At the r2SCAN level, an extra Ag atom in amorphous Si4O5N2 (charge -1, mean over cells' lowest sites) (remark: this method missed its lab check; a learned potential made the glass) shows a distance from Ag to its nearest neighbor of 2.11 Å.
According to B3LYP-D4/C-PCM, the aqueous cleavage of the Si-Sb bond of SiH2(OH)-SbH2 (a cluster model of antimony-doped silicon) by HF with H3O⁺ (3 further explicit waters, etchant at 1 mol/L, its parts already together, associative path) (remark: this method missed its lab check) has a free-energy increase ΔG at 25 °C between the two states identified by ωB97M-V as setting the barrier of 92.5 kJ mol⁻¹.
At the HSE06 + one-dimensional multiphonon theory level, a Ge vacancy adjacent to a F interstitial defect (Va_Ge–Fᵢ) in diamond-cubic Ge (total magnetization (μB): 2 for q = -1, 1 for q = -2) (remark: the spin is unsure; a lower electronic state was found; from an extrapolated curve; such values missed their lab check badly, and real capture can be far faster) shows a direct MPE electron capture cross section at room temperature (initial charge -1) of 1.2e-15 cm², a direct MPE electron capture cross section at 150 K (initial charge -1) of 9.7e-16 cm², a direct MPE electron capture cross section at 450 K (initial charge -1) of 1.2e-15 cm², a direct multiphonon rate coefficient for electron capture at room temperature into the defect with initial charge q = -1 of 3.1e-08 cm³/s and an activation energy of the electron capture cross-section near 300 K, charge state -1 of 0.00 eV.
At the HSE06 level, Si-site Al adjacent to Si-site Sn (Al_Si–Sn_Si) in low quartz (SiO₂) (spin state with total moment 2 μB for defect charge +1 and 1 μB for defect charge 0, metastable form of the defect at charge 0) (remark: such values missed their lab check) shows an effective mode energy in charge state +1, one-dimensional +1/0 configuration coordinate of 18 meV, an energy released on relaxing charge state 0 from the equilibrium geometry of charge state +1 to its own of 1.33 eV, a mean number of phonons emitted (Huang–Rhys factor) on relaxing in charge state 0 from the charge +1 geometry of 45, an effective mode energy in charge state 0, one-dimensional +1/0 configuration coordinate of 24 meV and a luminescence band width at 0 K for capture of an electron by the defect with charge +1 of 0.58 eV.
At the binary-encounter-Bethe (BEB) theory on G0W0 levels//ωB97X-D3(BJ) level, gaseous W(C2Me2)(CO)4 (name: (2-butyne)tetracarbonyltungsten) (remark: not checked against measurements) shows a total ionization cross section at an incident electron energy of 8 eV of 0.130 Å², a total ionization cross section at an incident electron energy of 10 eV of 1.06 Å², a total ionization cross section at an incident electron energy of 12 eV of 2.48 Å², a total ionization cross section at an incident electron energy of 15 eV of 4.57 Å², a total ionization cross section at an incident electron energy of 20 eV of 10.4 Å² and a total ionization cross section at an incident electron energy of 30 eV of 19.2 Å².
According to PBEsol on HSE06 geometries, substitutional Ge adjacent to substitutional N (Ge_C–N_C) in cubic diamond (C) (charge 0, spin 1/2, about Cs symmetry, nucleus: C with 4 C at 1.49 to 1.55 Å, 1.49 Å from the atom with the most spin, mean of 2 alike) has a ¹³C Fermi contact term a of -18.0 MHz, a dipolar part of the ¹³C hyperfine interaction, (A∥ − A_iso)/2 of 1.14 MHz and an atomic spin population (Voronoi partitioning) of 0.006 electrons.
According to LAK on r2SCAN geometries, a Ga atom (bonded to 4 O; 3.05 Å from the defect) at interstitial H (charge -1; as H on metal; nearest metals Ga at 1.6 Å, Ga at 2.3 Å, Ga at 3.0 Å, Ga at 3.1 Å and Ga at 3.2 Å) in amorphous Ga2O3 (remark: such values missed their lab check; a learned potential made the glass; usually not the lowest form at this charge) has a C_Q(⁷¹Ga) of 21.0 MHz.
At the r2SCAN level, a Ga dangling bond (backed by three N) with added NH2 near the interface of SiO2 on the polar faces of GaN (0.6 Å into the GaN from interface 1, the Ga face, (0001), of GaN against SiO2) (remark: one site in one model; a lower structure may be missing; the passivant also bonds to other atoms; its depth differs with its charge; the same calculation in HSE06 missed its lab check) shows an E(+2/0) − E_V, with E_V of GaN of 0.03 eV.
According to ωB97X-D3(BJ), the protonolysis reaction RhCl₃(g) + CH₃SH(g) → Rh(CH₃S)Cl₂(g) + HCl(g) has a bond distance d(H–S) (reactant 2, reacting bond) of 1.34 Å and a Mayer's bond order for the reacting hydrogen-sulfur bond in the second-listed reactant of 0.98.
At the HISS level, a Ga dangling bond with As_3 back-bonding and an added Cl, near the HfO₂-on-GaAs(110) interface (0.9 Å into the GaAs from interface 2, lower (110) face of GaAs against HfO₂) (remark: one site in one model; shallow levels aren't counted; a lower structure may be missing; the passivant also bonds to other atoms) shows a defect charge q stable over the whole GaAs bandgap of 0.00 e.
According to DD-PBE0, interstitial H in amorphous In2O3 (in cells of 150 atoms) (simulation cell of 150 atoms, sample ID 6) (remark: a learned potential made the glass; the activation energy is too high, to judge by measurements on In-Ga-Zn oxides) has an activation energy for long-range migration out of the deepest trap site, charge +1 of 1.53 eV.
According to PBE0-D3(BJ)//ωB97X-D3(BJ), the gas-phase formation of SnBrCl and BBr₂Cl from SnCl₂ and BBr₃ via ligand exchange (remark: not checked against measurements) has a ΔH_rxn at 298 K of -23.4 kJ mol⁻¹.
According to PBEsol on HSE06 geometries, a Ge dangling bond (backed by three Ge) with N in place of the Ge (charge -2; 1.2 Å into the Ge from the interface; nearest its centre are N at 0.0 Å, Ge at 1.9 Å and Ge at 1.9 Å) in a stack of Al2O3 on Ge(001) (remark: atoms' shifts narrowly missed their lab check; one small model of the interface) has a defect-induced O 1s BE shift in the initial-state approximation (one atom, 4.2 Å from the defect center) of -0.30 eV.
At the r2SCAN level, a Zn atom (bonded to 4 O; 2.05 Å from the defect) at an O vacancy with one H 4.0 Å away (charge -1; as H on metal; the missing O was bonded to 2 Ga and 2 Zn; the metals nearest to the vacant site are Ga at 1.3 Å, Zn at 1.8 Å, Zn at 2.0 Å, Zn at 3.1 Å and Ga at 3.6 Å) in amorphous InGaZnO_x (In/Ga/Zn molar ratio 1/3/6) (remark: not checked against measurements; a learned potential made the glass; metals trap two of the electrons, and in HSE06 such forms are almost never as stable as charge +1; includes a lasting rearrangement of the glass; without the cell's charged background, about 0.2 eV higher per unit of positive charge; with the core hole its sign may differ) shows a Zn 1s binding energy shift in the initial-state approximation, relative to the Zn mean in the pristine film of 0.07 eV and a change in the atom's initial-state Zn 1s binding energy on introducing the defect of 0.10 eV.
At the r2SCAN ΔSCF on r2SCAN+rVV10 geometries level, a C atom (in C4H13HfN2; bonded to 3 H and N; one of 4 alike) of the adsorbed product of the step O-Hf(NMe2)3* → O-HfH(NMe2)2* + MeN=CH2 (earlier: Hf(NMe2)4 binds at O-H and loses NMe2 as HNMe2) on OH-terminated m-HfO₂(1̄11) (terminal OH: 2.3 nm⁻², bridging OH: 2.3 nm⁻²) (0.76 nm⁻² coverage) (remark: not checked against measurements; the product may have lower forms) shows a core-level C 1s binding-energy shift relative to C bonded to 3 H and N in gaseous Hf(NMe2)4, a mean over 8 such atoms of -0.27 eV, an initial-state part of the C 1s shift relative to C bonded to 3 H and N in gaseous Hf(NMe2)4, a mean over 8 such atoms of 0.45 eV and a relaxation part of the C 1s core-level binding-energy shift relative to C with 3 H and N neighbors in isolated gas-phase tetrakis(dimethylamino)hafnium, averaged over 8 such atoms of -0.72 eV.
At the PBEsol on rescaled r2SCAN geometries level, the Ti-F pair (Ti on Cu's site and F on Cu's site) in Cu [Fm-3m] (108-site supercell, 4.43 Å apart, on lattice sites 4.37 Å apart, sharing 1 host neighbour) (remark: the same calculation in r2SCAN missed its lab check on indium's pairs in Cu and Ag) shows a binding energy of the complex (positive if association is favoured) of 0.053 eV.
According to r2SCAN+rVV10, La/Ta co-doped tetragonal Hf₀.₅Zr₀.₅O₂ (P42/nmc) with 6.25% La and 6.25% Ta on the cation sites (in-plane cell vectors of the polar phase's (001) plane scaled by 0% biaxial strain, own orientation of lowest energy, one special quasi-random Hf₁₄Zr₁₄La₂Ta₂O₆₄ cell) (remark: this method missed its lab check; the tetragonal cell is distorted, and is tetragonal only on average) has a relative energy (polar Pca2_1 film = 0) of 29.4 meV per formula unit.
According to ωB97X-D3(BJ), the reactant complex of the gas-phase protolysis Al(CH3CH(CH3)O)(CH3)2 + CH3CH2OH → Al(CH3CH(CH3)O)(CH3CH2O)(CH3) + CH4 (singlet) has a ΔS(298 K, 1 bar) relative to separated reactants of -183.8 J/(mol K) and a total Hirshfeld charge of the reactant 1 fragment of -0.28 e.
At the optB88-vdW//rev-vdW-DF2 level, Al(CH3CH(CH2)CH3)F2 adsorbed on Al-terminated Ni2Al3(10-11) (remark: the same calculation in rev-vdW-DF2 missed its lab check) shows an energy of adsorption (negative = exothermic) of -2.59 eV and a formation energy referenced to solid Al and gas-phase CH₄, HF and H₂ of -3.00 eV.
According to optB86b-vdW on r2SCAN geometries, Ag dissolved in RuTi [Pm3̄m, No. 221] (Δμ_i ≤ 0 and vacancy E_f ≥ 0 as the only bounds on the rich limits, no limits from other compounds) (remark: the same calculation in r2SCAN missed its lab check; may not be converged with the cell's size; this route is in doubt) has a Q (V_Ti mechanism, equilibrium, Ru-rich, from the most stable site) of 4.89 eV and an equilibrium activation energy for diffusion by the Ti vacancy mechanism, relative to its most stable site (Ti-rich limit) of 7.99 eV.
According to transition-state theory on r2SCAN+rVV10, a single W adatom on Al(111) with Ta in a quarter of its top layer (remark: not checked against measurements; the adatom is metastable, as it's lower once it enters or rearranges the surface; the added element's arrangement is assumed) has a single-path hopping rate in the most favourable direction at 25 °C of 0.0018 s⁻¹, a single-path hopping rate in the most favourable direction at 100 °C of 2.1 s⁻¹, a single-path hopping rate in the most favourable direction at 250 °C of 6300 s⁻¹ and a single-path hopping rate in the most favourable direction at 400 °C of 540000 s⁻¹.
At the r2SCAN+rVV10//rev-vdW-DF2 level, the reaction MoH2Cp2* → MoH2(cyclo[CCHCHCHCH])(Cp)* + H* on Mo(321) precovered with 10.8 NH per nm² (supercell area of 1.67 nm²) (remark: the same calculation in rev-vdW-DF2 missed its lab check on clean surfaces' barriers) shows a transition-state energy relative to the gas-phase reactant of 0.07 eV.
At the LC-ωPBE-D3(BJ)/SMD//B3LYP-D4 level, the Si(OH)₃-Si(SiH₃)(GeH₃)₂/F⁻ etch reaction (SiGe cluster model, Si-Si bond breaking, aqueous) (with 3 extra explicit water molecules and 1 M etchant, via an associative route) (remark: this method missed its lab check) shows a Gibbs free energy of the reactant complex relative to the separated reactants at 25 °C of 19.0 kJ mol⁻¹, a ΔG of TS1 for Si-F bond formation at 25 °C with respect to the separate reactants of 46.0 kJ mol⁻¹, a Gibbs free energy of the first intermediate (adduct) relative to the separated reactants at 25 °C of 30.5 kJ mol⁻¹, a relative Gibbs energy of TS2 (Si-Si cleavage, 25 °C, separated reactants = 0) of 49.9 kJ mol⁻¹, a free energy of intermediate 2, with the bond cleaved and a new group on the centre, relative to the isolated reactants at 25 °C of 20.4 kJ mol⁻¹ and a Gibbs free energy of TS3 (H transfer) relative to the separated reactants at 25 °C of 33.0 kJ mol⁻¹.
At the HSE06 level, a single chlorine adatom on a free-standing 2H-WS₂ monolayer compressed biaxially by 2% (remark: a charge is only barely stable) shows a highest accessible stable charge state q of 1 e and a minimum stable charge state of -1 e.